Compound; Space group; Case; Theory; Remark; Result
CuCo3Ni2S8; R3m; neutral Cu-on-Ni antisite (6-fold site), supercell size: 28 atoms; TASK; -; DOS within ~0.4 eV of E_F 0.503 states/eV per atom
FeCo3Ge; Cmcm; -; optB88-vdW; -; total magnetic moment per atom 1.33 Bohr magnetons per atom
KNbO3; R-3; (10-11) surface, 9.1 Å film; AM05; -; calculated bandgap energy 3.90 eV
Pd2CuIn(11-20); P3m1; 4.4 Å thick layer; DFT-PBEsol; -; calculated bandgap energy 0.00 eV
SrS3 (strontium trisulfide); Aea2; (010) slab, 8.1 Å thick layer; v2-sregTM; -; E_vac − E_VBM 5.13 eV
ScZrPd6; P4/mmm; Hf-for-Zr substitution, sublattice concentration 1/4; r2SCAN+rVV10; doubtful; DOS within ~0.4 eV of E_F 0.318 states/eV per atom
Sr4N2HBr; R-3m; S-for-N substitution, sublattice concentration 1/8; DFT (r2SCAN); doubtful; "net spin magnetic moment per cell 0.182 Bohr magnetons; highest spin moment of any atom 0.009 Bohr magnetons"
Zr3Au3Cu2; P-62m; Nb-for-Zr substitution, sublattice concentration 1/9; PET-OMAD-S (machine-learned potential); -; energy of substitution 1.21 eV